DFT results

We ran r2SCAN on substitutional Nb on the Hf site in amorphous Hf<sub>41</sub>Si<sub>11</sub>N<sub>48</sub> (mean over sites) (remark: a learned potential made the glass) and found that its net atomic charge of Nb from Bader analysis is 1.54 e, its V<sub>B</sub>(Nb) is 14.2 Å3, its m_Nb is 0 Bohr magnetons and its distance from Nb to its nearest neighbor is 2.09 Å. We ran r2SCAN on r2SCAN+rVV10 geometries on a surface Hf atom (bonded to 6 O, and to N of the adsorbate; 1.8 Å below the adsorbate-free surface's top heavy atom; one of 2 alike) beside the adsorbed product of the step O-Hf(C5H5)(NMe2)2* + O → O-Hf(C5H5)(NMe2)(NMeCH2)* + OH (earlier: HfCp(NMe2)3 binds at O-H and loses NMe2 as HNMe2) on hydroxylated monoclinic HfO<sub>2</sub> (-111) facet with 2.3 terminal OH and 2.3 μ-OH groups per nm² (coverage 0.76 per nm²) (remark: the product may have lower forms) and found that its Hf Bader charge (ground state) is 2.64 e, its Q<sub>Bader</sub> of Hf (final state, incl. core-hole charge) is 2.73 e, its on-site spin magnetic moment μ<sub>s</sub> of Hf (ground state, no core hole) is 0.02 Bohr magnetons, its spin moment on the hafnium atom in the core-hole final state is 0.16 Bohr magnetons and its highest minus lowest initial-state Hf 4f7/2 core-level shift (CLS) among like atoms is 0.14 eV. We ran PBEsol on 1L CuBiP<sub>2</sub>Se<sub>6</sub> (CuInP<sub>2</sub>S<sub>6</sub> prototype) (in a form with the mobile ion in the middle plane, moved towards the phosphorus, on the polar form's lattice) (remark: not checked against measurements) and found that its ΔE relative to the polar state is 52.78 meV per 10-atom cell. When the C<sub>Ga</sub> defect in Ga<sub>3</sub>AlP<sub>4</sub> [P-43m] (an ordered alloy) is calculated with HSE06 (remark: a further charge may be stable; this method missed its lab check), the most positive stable charge is 1 e and the minimum stable charge state is -1 e. When the wet-etch step in which aqueous HF<sub>2</sub>⁻ cleaves the SiC or SiCO model cluster SiF<sub>3</sub>-CH<sub>2</sub>CH<sub>2</sub>SiH<sub>3</sub> at the Si-C bond (3 further explicit waters, etchant at 1 mol/L, associative path) is calculated with PBE0-D3(BJ)/SMD//B3LYP-D4 (remark: this method missed its lab check; the change with temperature is unreliable; B3LYP-D4 and ωB97M-V disagree, so the saddle may be misplaced), the log10(k<sub>Eyring</sub>/s⁻¹) per bond at 80 °C with 1 mol/L etchant is -5.9. When the recoil ejection of Al(NH2) from the surface of AlN(0001) with every top Al capped, three quarters by NH<sub>2</sub> and one quarter by NH<sub>3</sub> (kick along the outward normal to the group Al(NH2) as a whole, which has 3 Al-N bonds to the surface and whose Al lies 2.42 Å below the highest atom, 1.00 nm² cell at 0 K, one trajectory after a recoil of 13.92 eV, the departing fragment being the kicked atoms with any ligands that hung on them, less any that have broken away) is calculated with r2SCAN molecular dynamics (remark: may be off, as the trajectory didn't conserve energy well), the Δz of the departing fragment at 6.83 fs is 0.53 Å, the Δz of the departing fragment at 13.69 fs is 1.01 Å, the Δz of the departing fragment at 22.43 fs is 1.51 Å, the Δz of the departing fragment at 34.38 fs is 2.02 Å, the Δz of the departing fragment at 50.88 fs is 2.51 Å and the Δz of the departing fragment at 73.38 fs is 3.02 Å. When the reaction CoCl* + F* → Co vacancy + CoFCl(g) at a top Co atom (originally bonded to 5 F) on CoF2(110) (1.25 nm² cell) is calculated with rev-vdW-DF2//r2SCAN+rVV10 (remark: not checked against measurements; its electronic state is in doubt), the energy change on desorption of the etch product is 3.30 eV. When an In atom (bonded to 5 O; 2.29 Å from the defect) at an O vacancy holding one H (charge +1; as H on metal; the missing O was bonded to 2 In and 2 Zn; nearest metals Zn at 1.5 Å, In at 2.2 Å, In at 2.3 Å, Zn at 2.3 Å and Zn at 3.4 Å) in amorphous indium gallium zinc oxide with an atomic ratio of In:Ga:Zn = 3:1:1 is calculated with r2SCAN (remark: not checked against measurements; a learned potential made the glass; without the cell's charged background, about 0.2 eV higher per unit of positive charge; with the core hole its sign may differ), the initial-state In 1s core-level binding energy shift relative to the In average in the defect-free film is -0.19 eV and the initial-state In 1s core-level binding energy shift relative to the same atom in the defect-free structure is -0.36 eV. We ran r2SCAN on an O atom (bonded to 5 In; 2.58 Å from the defect) at an O vacancy holding two H (charge 0; as two H on metals; the missing O was bonded to 3 In; nearest metals In at 2.2 Å, In at 2.3 Å, In at 2.4 Å, In at 3.2 Å and In at 3.2 Å) in amorphous In<sub>2</sub>O<sub>3</sub> (remark: not checked against measurements; a learned potential made the glass; with the core hole its sign may differ) and found that its initial-state O 1s core-level binding energy shift relative to the O average in the defect-free film is 0.18 eV and its initial-state O 1s core-level binding energy shift relative to the same atom in the defect-free structure is 0.26 eV. We ran r2SCAN+rVV10 on a bilayer of GaSe-type GaInSe2 (Se-Ga-In-Se from the bottom) on ZrSe2 in AbC AbbA stacking (sites lettered from the bottom, anions in capitals, strained to a common lattice) (remark: not checked against measurements) and found that its valence band edge E<sub>v</sub> relative to the upper vacuum level (at fractional position 0.14 along the line from Γ to K) is -6.212 eV, its proportion of the valence-band-edge state localised in layer 1 from the bottom is 21 %, its proportion of the valence-band-edge state localised in layer 2 from the bottom is 79 %, its CBM at M vs. vacuum (top surface) is -5.394 eV, its wavefunction weight on layer 1 from the bottom at the conduction band edge E<sub>c</sub> is 99 % and its wavefunction weight on layer 2 from the bottom at the conduction band edge E<sub>c</sub> is 1 %. We ran HSE06 on r2SCAN+rVV10 geometries on polar orthorhombic (Pca21) ZrO2 with Sn on 6.25% of the cation sites (clamped to the polar phase's (111) plane at -2% biaxial strain, in its own lowest orientation, one quasi-random Zr30Sn2O64 cell) (remark: not checked against measurements) and found that its ΔE<sub>HOMO</sub> relative to the polar Pca2_1 film, aligned at the anions is 0.00 eV and its conduction band minimum relative to that of the polar Pca21 film (aligned at the anions) is 0.00 eV. When F trapped at a vacancy in Re [P6<sub>3</sub>/mmc] (F next to 3 Re) is calculated with r2SCAN+rVV10 on rescaled r2SCAN geometries (remark: not checked against measurements), the ZPE-uncorrected E<sub>bind</sub>(F_i–vacancy) with attraction taken as positive is 3.60 eV and the F–vacancy binding energy (relative to interstitial F, positive for attraction, with r2SCAN ZPE correction) is 3.64 eV.